Computed values

Zn2Cd2S3Se (R3m, #160), S_Se[0] defect, 32-atom cell by HSE06 → calculated widest gap near the Fermi level 2.275 eV, calculated gap between filled and empty levels 2.275 eV
Ru2CaBGe2 (P4/mmm, #123), Ca_Ru[0] defect, 24-atom cell, from the pure elements by SCAN (remark: doubtful: it includes the strain energy of another functional's geometry) → defect formation energy 2.9 eV